{"formula": "Pd at the Ir/TiN coincidence phase boundary with (111) planes facing each other and Ti-terminated TiN", "case": "substituting for Ir 1.2 Å from the interface plane, one solute atom per 1.02 nm², matched at 16:13 surface cells, rotated by 13.9°, TiN strained by 0.8% and 0.8%", "xc": "r2SCAN", "remark": "not checked against measurements; an idealized interface, with no sites tried inside the TiN", "segregation energy from a substitutional site in bulk Ir (negative if bound) [eV]": -0.25}
{"formula": "Ta at the Σ9 (114)[1-10] symmetric tilt grain boundary in fcc Ir", "case": "substituting on the most compressed Ir site, one solute atom per 1.25 nm²", "xc": "r2SCAN", "remark": "this method missed its lab check", "segregation energy from a substitutional site in bulk Ir (negative if bound) [eV]": 0.27}